DFT results

SnLaBiPbO6 [#146] | WC (remark: doubtful: it includes the strain energy of another functional's geometry) | ΔH_mix relative to SnBi2PbO6 (R3) and SnLa2PbO6 (R3) 2.972 meV per atom
Sn2La3BiPb2O12 [R3] | MACE-MPA-0+D3(BJ) (machine-learned potential) (remark: doubtful: the cell and its end members may not have kept one structure) | ΔH_mix relative to SnBi2PbO6 (R3) and SnLa2PbO6 (R3) 4.636 meV per atom